rev-vdW-DF2//r²SCAN+rVV10 run on fluorine-passivated α-Al2O3(0001) with 15.3 fluorine atoms per nm², reaction Al(Me2amd)3* → Al vacancy + Al(Me2amd)3(g) (Me2amd = N,N'-dimethylacetamidinate) at a top Al atom (originally bonded to 3 O and 3 F), surface unit cell of 1.37 nm² (remark: not checked against measurements; a state may be metastable) finished: desorption energy of the etch product = 0.77 eV